Task: estimate the r2SCAN+rVV10 result for the potassium magnesium plutonium selenide K2MgPuSe4 [P2/m, no. 10].
Answer: mean electron effective mass 11.00 m_e

Task: estimate the DFT-r2SCAN result for Pd2HfIn intermetallic [Fm-3m, no. 225].
Answer: unscreened plasma energy of free electrons 4.59 eV, lowest plasmon 13.08 eV, plasmonic quality −ε1/ε2 at 633 nm 0.41, sunlight absorbed by an opaque piece 44 %, daylight through a 10 nm film 49 % and mean interband ε2 from 800 to 2500 nm 32

Task: estimate the DFT-r2SCAN result for the calcium copper silicide Ca3Cu4Si2 [C2/m, no. 12].
Answer: mean Bader charge (Ca) 1.38 e, mean Bader charge (Cu) -0.66 e and mean Bader charge (Si) -0.74 e

Q: What does DFT-r2SCAN give for Ba2PdPtCu6 intermetallic [R-3m, no. 166]?
A: The mean Bader charge (Ba) is 1.30 e, the mean Bader charge (Pd) is -0.74 e, the mean Bader charge (Pt) is -1.10 e and the mean Bader charge (Cu) is -0.13 e.

Q: What does DFT-r2SCAN give for the calcium lanthanum sulfide Ca2LaS3 [P-3m1, no. 164]?
A: The elastic constant (C11) is 120 GPa, the elastic constant (C12) is 34.8 GPa, the elastic constant (C13) is 46.7 GPa, the elastic constant (C33) is 112 GPa, the elastic constant (C44) is 55.1 GPa and the elastic constant (C14) is 16.1 GPa.

Task: estimate the DFT-r2SCAN result for Ba3(PO4)2 [R-3m, no. 166].
Answer: theoretical band gap 5.94 eV

Measurements on Mn5V2O8(OH)4 (C2/m) find a Néel temperature of 57 K (reppiaite, canted antiferromagnetic order).
Q: What does r2SCAN+U give for reppiaite (Mn5V2O8(OH)4)?
A: The Neel temperature is 43 K, the mean field temperature is 148 K and the Curie Weiss temperature is -107 K.

Task: estimate the r2SCAN+rVV10 result for PdCr(NH3)4O4 [I4_1/amd, no. 141].
Answer: mean Bader charge (Pd) 0.75 e, mean Bader charge (Cr) 2.18 e, mean Bader charge (O) -0.97 e, mean Bader charge (N) -1.15 e and mean Bader charge (H) 0.46 e